Simulation summary

Formula	Space group	System	Functional	Remark	Result
antipolar o-Hf0.5Zr0.5O2 (Pbca) with 3.12% anion-site C doping compensated by V_O on 3.12% of O sites	-	zero external stress, random alloy modelled by one Hf16Zr16C2O60 SQS	r²SCAN+rVV10	-	volume per cation 33.49 Å^3
Si0.5Ge0.5(100)-2×1 capped with one H per dimer atom	-	etch step (*Si)2(*SiH)GeF + HF(g) → (*Si)2GeF2 + *SiH2 (HF breaking the Ge-Si dimer bond), Ge site with initial d(Ge–F) = 1.76 Å and d(Ge–Si) = 2.40, 2.41, 2.45 Å, 1.22 nm² supercell	HSE06-D3(BJ)//r²SCAN+rVV10	r2SCAN+rVV10 missed its lab check on barriers; one random arrangement of the alloy	activation barrier relative to the adsorbed state 1.70 eV
fluorinated anatase TiO2(101) carrying 10.3 F/nm²	-	ligand transfer F* + AlCl(CH3)2 → CH3* + AlFCl(CH3), which hands CH3 to a top Ti atom (originally bonded to 4 O and 2 F), surface area of 1.16 nm² per cell	HSE06-D3(BJ)//r²SCAN+rVV10	r2SCAN+rVV10 missed its lab check on barriers; a higher saddle may lie on the way; the path was followed in a higher electronic state	apparent activation barrier relative to the separated reactants -0.25 eV; energy barrier of the back reaction from the adsorbed products 0.59 eV
amorphous indium zinc oxide with an atomic In:Zn ratio of 2:1	-	O atom (bonded to 3 In and 1 Zn; 3.97 Å from the defect) at an O vacancy holding one H (charge -1; as H on metal; the missing O was bonded to 3 In; nearest metals In at 1.8 Å, In at 2.1 Å, In at 2.7 Å, In at 3.5 Å and In at 3.6 Å)	r2SCAN	such values missed their lab check; a learned potential made the glass; it may ionize in a larger cell; metals trap two of the electrons, and in HSE06 such forms are almost never as stable as charge +1	¹⁷O QCC (C_Q) 1.51 MHz; quadrupole asymmetry parameter η 0.56
reaction HCl* → Cl* + H* on Ru/Si-terminated CsCl-type RuSi(110) precovered with 3.1 Cl per nm²	-	in-plane cell area 0.97 nm²	optB88-vdW//rev-vdW-DF2	not checked against measurements; an adsorbed state may be short-lived	ΔE_rxn (species adsorbed separately) -0.87 eV
a-InGaZnO4 terminated by OH at an areal density of 6.9 nm⁻²	-	band of the symmetric Zn-O stretch of O bonded to Al and two Zn (mixed with the Zn-O stretch of OH bonded to two Zn; In-O stretch of OH bonded to Al and In; one mode per cell) at the reacting site after the step O-AlCl2* + H2O → O-AlCl(OH)* + HCl (earlier: AlCl3 monomer binds at O-H and loses Cl as HCl), in-plane cell area of 1.2 nm²	r²SCAN+rVV10	such values missed their lab check in r2SCAN+rVV10; one small patch, and a learned potential made the glass; noisy force constants; the product may have lower forms; less sure, as it couples to atoms that were held	harmonic wavenumber 444 1/cm; harmonic wavenumber after deuteration (H → D) 440 1/cm
AlAs (F-43m) with O replacing 1.56% of the As atoms (3.4×10²⁰ cm⁻³)	-	periodically repeated neutral impurity with 3m point symmetry, at the pure host's r2SCAN lattice constants, SOC not included	LAK on r²SCAN geometries	not checked against measurements	calculated bandgap of the undoped material 2.168 eV
gas-phase dissociation PtCl2(tmeda) → PtCl2 + tmeda	-	tmeda: tetramethylethylenediamine	ωB97M-V//ωB97X-D3(BJ)	not checked against measurements	bond dissociation energy (BDE) at 0 K 3.42 eV
regular C-C bond with added NH near the interface of SiO2 on the polar faces of 4H-SiC (model 4)	-	1.1 Å from the SiO2/4H-SiC(0001) Si-face interface (interface 1), on the 4H-SiC side	HSE06	one site in one model; the defect moves or rebonds away from this site; its depth differs with its charge	total spin moment in charge state +1 1 μB; highest Hirshfeld atomic spin density, on C, q = +1 0.57 μB
amorphous gallium zinc oxide with an atomic Ga:Zn ratio of 5:1	-	O atom (bonded to 3 Ga; 2.87 Å from the defect) at an O vacancy holding one H (charge -1; as H on metal; the missing O was bonded to 2 Ga and 2 Zn; nearest metals Zn at 1.6 Å, Ga at 1.8 Å, Ga at 2.1 Å, Zn at 2.2 Å and Ga at 3.2 Å)	HSE06 on r²SCAN geometries	such values missed their lab check; a learned potential made the glass; metals trap two of the electrons	¹⁷O QCC (C_Q) 5.89 MHz
*SiFI2 → *SiI2 + *F on the Co/Si-terminated CoSi2(110) facet	-	-	harmonic transition-state theory on optB88-vdW//rev-vdW-DF2	the same calculation in rev-vdW-DF2 missed its lab check on barriers	log10 of the forward rate constant in s⁻¹ at 200 °C 4.1; log10 of the forward rate constant in s⁻¹ at 300 °C 5.5; log10 of the forward rate constant in s⁻¹ at 400 °C 6.6
(101) face of α-cristobalite (SiO2) bearing 4.9 single silanols (≡Si–OH) per square nanometre	-	reaction Ge-O-H* + GaMe3 → Ge-O-GaMe2* + CH4 (next cycle's ligand exchange; following O-H* + GeCl4 → O-GeCl3* + HCl and then O-GeCl3* + H2O → O-GeCl2(OH)* + HCl and then O-GeCl2(OH)* + H2O → O-GeCl(OH)2* + HCl and then O-GeCl(OH)2* + H2O → O-Ge(OH)3* + HCl; the grafted Ge is bonded to one O of the surface), in-plane supercell area of 1.63 nm²	HSE06-D3(BJ)//r²SCAN+rVV10	-	calculated band gap of the thin slab before the reaction step (surface states included) 7.56 eV; energy of the slab's highest occupied state with respect to vacuum prior to reaction -9.00 eV; energy of the slab's lowest unoccupied state relative to the vacuum level before reaction -1.44 eV; calculated HOMO–LUMO gap of the thin slab at the TS (including surface states) 5.89 eV; calculated electronic gap of the thin slab model with its surface states following the reaction and release of any volatile product 6.29 eV; E_HOMO − E_vac of the slab after the reaction step with any gaseous product removed -7.70 eV
ordered Hf0.5Zr0.5O2	Pc, #7	defect pair of an aluminum atom occupying a hafnium lattice site and a silicon atom occupying a hafnium lattice site (Al_Hf–Si_Hf), polar orthorhombic phase, Hf and Zr in alternate (001) planes, charge -1, C1 symmetry, atom: the defect's Si, with 4 O as neighbours	r2SCAN	-	Einstein wavenumber ν̃_E in the stiffest direction with the remaining atoms held fixed 654 1/cm; single-atom vibrational frequency along the axis of intermediate stiffness with all other atoms frozen 628 1/cm; lowest principal Einstein frequency of the atom with the rest of the lattice held fixed 553 1/cm
the gas-phase abstraction Rh(EtCp)(CO)2 + H → Rh(cyclo[C(CHCH3)CHCHCHCH])(CO)2 + H2	-	-	r²SCAN-D4//ωB97X-D3(BJ)	the same calculation in ωB97M-V missed its lab check on transition metals' reaction enthalpies	ΔH of reaction at 298 K -87.0 kJ mol⁻¹
uncovered (0001) face of ruthenium	-	band of the C-O stretch of O bonded to C and Ru (mixed with the C-C stretch of CH bonded to two C and Ru; the lower in wavenumber of 2 such; one mode per cell) at the reacting site after the step Cu(acac)2 → Cu(acac)* + acac*, in-plane cell area of 1.0 nm²	r²SCAN+rVV10	the product may have lower forms	average bond length for the stretching mode 1.305 Å; Cartesian interatomic force constant along the bond 32.2 eV/Å²; relative weight of the specified vibration in the band 59 %
GaN(10-10), with one F on each top Ga and one H on each top N	-	Cl atom (in Cl2MoO2; bonded to Mo; one of 2 alike) of reacted MoO2Cl2 (turned into Cl2FMoO2 (with F from the slab, on F and Ga)), coverage 1.01 per nm²	r²SCAN ΔSCF on r²SCAN+rVV10 geometries	its lab check passed, but had no case like this; other products may be lower	Cl 2p3/2 binding energy (referenced to the vacuum level of the adsorbate-free surface, calibrated to one measured line) 204.57 eV
4H-SiC	P63mc, #186	defect pair of a chlorine atom occupying a carbon lattice site and a phosphorus atom occupying a silicon lattice site (Cl_C–P_Si), 4H polytype, charge 0, Cs symmetry, local vibrational mode: the highest of 3, mostly of atoms other than the defect's P, in a phonon gap	HSE06 at r²SCAN's lattice	its lab check passed, but had no case like this	harmonic wavenumber 682 1/cm
the gas-phase insertion HfI4 + GeH2 → Hf(GeH2I)I3	-	-	collision theory for hard spheres 5 Å across	not checked against measurements; no saddle was found, and the real rate may be far lower; may be far slower at low pressure	upper-bound log₁₀[k∞(100 °C)/(cm³ molec⁻¹ s⁻¹)] -9.6; upper-bound log₁₀[k∞(200 °C)/(cm³ molec⁻¹ s⁻¹)] -9.5; upper-bound log₁₀[k∞(300 °C)/(cm³ molec⁻¹ s⁻¹)] -9.5; upper-bound log₁₀[k∞(400 °C)/(cm³ molec⁻¹ s⁻¹)] -9.4
amorphous indium zinc oxide with an atomic In:Zn ratio of 1:3	-	Zn atom (bonded to 4 O at 1.96 to 2.04 Å) (the lower in coupling of 2 such), defect-free quenched configuration #6	r2SCAN	such values missed their lab check; a learned potential made the glass	C_Q(⁶⁷Zn) -18.5 MHz; quadrupole asymmetry parameter η 0.74
dissociation of adsorbed Al(CH3CH(CH2)CH3)F into adsorbed Al(CH3CH(CH2)CH3) and adsorbed F on the Al-terminated Ni2Al3(10-11) surface	-	-	RPBE//rev-vdW-DF2	this method puts whole depositions too far uphill	ΔE_rxn (species adsorbed separately) -0.36 eV
amorphous indium gallium oxide with an atomic In:Ga ratio of 1:1	-	In atom (neighbours O at 2.01, 2.06, 2.09, 2.27 and 2.54 Å; nearest metal Ga at 3.30 Å; 3.92 Å from the defect) at an O vacancy with one H 3.2 Å away (charge 0; as H on metal; the missing O was bonded to 1 In and 2 Ga; the metals nearest to the vacant site are In at 1.6 Å, Ga at 2.0 Å, Ga at 2.7 Å, Ga at 3.5 Å and In at 3.7 Å)	r2SCAN	a learned potential made the glass; this form is never the stable one in HSE06	local s spin magnetization inside the PAW sphere 0.002 electrons; atomic p spin population (PAW sphere) 0.001 electrons; net spin of d character in the atom's projector augmented-wave sphere 0.001 electrons
bare, unpassivated (-111) surface of the monoclinic polymorph of ZrO2	-	N atom (bonded to 2 C and Ti, and to Zr of the surface; one of 2 alike) of intact adsorbed Ti(NMe2)4, adsorbed at a surface density of 0.75 × 10¹⁴ per cm²	PBEsol ΔSCF on r²SCAN+rVV10 geometries	its lab check passed, but had no case like this	N 1s binding energy (referenced to the vacuum level of the adsorbate-free surface, calibrated to one measured line) 402.82 eV
gaseous SbPhCl2	-	name: dichloro(phenyl)antimony	binary-encounter-Bethe (BEB) theory on G0W0 levels//ωB97X-D3(BJ)	not checked against measurements	electron collisional ionisation rate coefficient in a Maxwellian plasma with kT_e = 2 eV 7.6e-16 m³/s; electron collisional ionisation rate coefficient in a Maxwellian plasma with kT_e = 3 eV 6e-15 m³/s; electron collisional ionisation rate coefficient in a Maxwellian plasma with kT_e = 5 eV 3.8e-14 m³/s; electron collisional ionisation rate coefficient in a Maxwellian plasma with kT_e = 10 eV 1.9e-13 m³/s
polar Pca2₁ phase of ZrO2 with 3.12 cat.% Ca and 3.12 cat.% W	-	mechanically free, single Zr30CaWO64 SQS, monodomain, long axis as 1, polarization as 3, sign of P taken from the fluorite reference	r2SCAN	not checked against measurements	e33 -1.70 C/m²; e31 -2.58 C/m²; e32 -2.06 C/m²; e15 -0.38 C/m²; e24 0.72 C/m²